B-type Y₂O₃, (010)-plane biaxial strain: +4.5% | GW (G₀W₀@HSE06) | computed electronic band gap: 5.93 eV; vs observed: unstrained Y2O3 (cubic, Ia-3): band gap = 5.6 eV